First-principles data

Calculations on In2GaAlN4 (Cm) (+2.25% uniaxial strain along [100], other dimensions held) with BLYP yield an electron band mass of 0.11 mₑ.

With SevenNet-0 (machine-learned potential), we obtain for Sr2ZrPbO6 (P4mm, no. 99) a compression modulus of 104 GPa.